Simulation summary

Within r2SCAN meta-GGA, monoclinic Sn4B2O11 [P2, No. 3] is found to have an energy of formation of -2.02 eV/atom.